Calculated properties

Within GGA-PBE, TaNb5N6 (Cm) (+1.5% biaxial strain in the (001) plane) is found to have a largest Ta–ligand distance in the first coordination shell of 2.236 Å and a strain perpendicular to the (001) plane of -0.942 %. TaNbO5 (Pmc21, No. 26) (-1.2% biaxial strain parallel to (010)) was studied in GGA-PBEsol, where its largest Ta–ligand distance in the first coordination shell equals 2.050 Å and its strain perpendicular to the (010) plane equals -0.014 %.